{"compound": "CuOsBr6", "space_group": "C2/m", "method": "r²SCAN+U+rVV10", "electron occupation of the 3d subshell per copper atom": 9.5, "occupied Cu 3d band centre relative to the VBM [eV]": -3.95, "electron occupation of the 5d subshell per osmium atom": 6.3, "occupied Os 5d band centre relative to the VBM [eV]": -2.75, "electron occupation of the 4p subshell per bromine atom": 5.3, "occupied Br 4p band centre relative to the VBM [eV]": -2.64}
{"compound": "Li2MnSiS4", "space_group": "Pna2_1", "method": "r2SCAN", "electron occupation of the 3d subshell per manganese atom": 5.3, "occupied Mn 3d band centre relative to the VBM [eV]": -2.18, "electron occupation of the 3p subshell per silicon atom": 2.2, "electron occupation of the 3p subshell per sulfur atom": 5.0, "occupied S 3p band centre relative to the VBM [eV]": -2.39}
{"compound": "Si6O7Cl10", "space_group": "P2_1/m", "method": "r²SCAN+rVV10", "electron occupation of the 3p subshell per silicon atom": 1.0, "occupied Si 3p band centre relative to the VBM [eV]": -4.37, "electron occupation of the 2p subshell per oxygen atom": 5.2, "occupied O 2p band centre relative to the VBM [eV]": -3.56, "electron occupation of the 3p subshell per chlorine atom": 5.3, "occupied Cl 3p band centre relative to the VBM [eV]": -1.56}
{"compound": "La4PdTe3", "space_group": "P2/c", "method": "r²SCAN+rVV10", "electron occupation of the 5d subshell per lanthanum atom": 2.1, "La 5d-band center vs. E_F (occupied states) [eV]": -2.52, "electron occupation of the 4f subshell per lanthanum atom": 0.2, "La 4f-band center vs. E_F (occupied states) [eV]": -2.40, "electron occupation of the 4d subshell per palladium atom": 9.2, "Pd 4d-band center vs. E_F (occupied states) [eV]": -3.40}
{"compound": "Sr3Ag4In4", "space_group": "Immm", "method": "r2SCAN", "electron occupation of the 4d subshell per silver atom": 9.8, "Ag 4d-band center vs. E_F (occupied states) [eV]": -5.15, "electron occupation of the 5s subshell per indium atom": 1.4, "In 5s-band center vs. E_F (occupied states) [eV]": -5.44, "electron occupation of the 5p subshell per indium atom": 2.6, "In 5p-band center vs. E_F (occupied states) [eV]": -2.34}
{"compound": "MgGa2Cl8", "space_group": "C2/c", "method": "r²SCAN+rVV10", "electron occupation of the 4s subshell per gallium atom": 0.9, "occupied Ga 4s band centre relative to the VBM [eV]": -7.63, "electron occupation of the 4p subshell per gallium atom": 1.5, "electron occupation of the 3p subshell per chlorine atom": 5.4, "occupied Cl 3p band centre relative to the VBM [eV]": -1.49}
{"compound": "Mo3FePtN", "space_group": "P2_13", "method": "r2SCAN", "electron occupation of the 2p subshell per nitrogen atom": 4.0, "N 2p-band center vs. E_F (occupied states) [eV]": -6.34}
{"compound": "Zr3CoC", "space_group": "Cmcm", "method": "r2SCAN", "electron occupation of the 4d subshell per zirconium atom": 3.0, "Zr 4d-band center vs. E_F (occupied states) [eV]": -1.93, "electron occupation of the 3d subshell per cobalt atom": 7.8, "Co 3d-band center vs. E_F (occupied states) [eV]": -1.94, "electron occupation of the 2p subshell per carbon atom": 3.3, "C 2p-band center vs. E_F (occupied states) [eV]": -2.82}